Calculated properties

amorphous InGaZnO4 (cooled at 3 K/ps), Zn atom (bonded to 4 O; to 5 O without the defect; 2.49 Å from the defect) at an O vacancy (charge 0; the missing O was bonded to 1 In, 1 Ga and 2 Zn; nearest metals Ga at 1.5 Å, Zn at 1.5 Å, In at 2.2 Å, Zn at 2.5 Å and Zn at 3.6 Å) by r²SCAN (remark: such values missed their lab check; a learned potential made the glass) => nuclear quadrupole coupling constant C_Q of ⁶⁷Zn 18.9 MHz, EFG asymmetry parameter η 0.72